Calculations on elemental fluorine (space group C2/m) (pressurized to 1.5 GPa) with HSE06+D3 yield a volume of 13.6 Å³ per atom.

With PET-OMat-S (machine-learned potential), we obtain for Ge3Pb3C2 (space group Cm) a shear modulus (Hill average) of 17.41 GPa, a Young's modulus (Hill average) of 46.32 GPa, a Poisson's ratio (Hill average) of 0.330, a longitudinal speed of sound in a polycrystal of 2.913 km/s, a transverse speed of sound in a polycrystal of 1.467 km/s and an elastic Debye temperature of 174.4 K.

Calculations on Pd2P (space group Fm-3m) with DFT (r2SCAN) yield a bulk modulus of 169 GPa.

Calculations on ordered Ba0.25Sr0.5Ca0.25Se (space group P2/m) (uniaxial strain ε = -1% along [100]) with DFT (r2SCAN) yield an energy relative to the unstrained cell of 0.607 meV/atom and a uniaxial stress, positive in tension of -0.619 GPa.

Calculations on MgBiSbF12 (space group P1) (-1.5% (001) biaxial strain) with r²SCAN+D3(BJ) yield an energy relative to the unstrained cell of 1.175 meV/atom and a mean in-plane stress, positive in tension of -0.959 GPa.

Calculations on SrPdH4 (space group Immm) with HSEsol yield a calculated band gap of 2.10 eV.

Calculations on NaTlS (space group P3m1) with N12 yield a volume of 27.6 Å³ per atom.

Calculations on SnPtS4 (space group P-3m1) (+1.5% uniaxial strain along [1-100]) with HSE06+D3(BJ) yield a calculated band gap of 1.48 eV.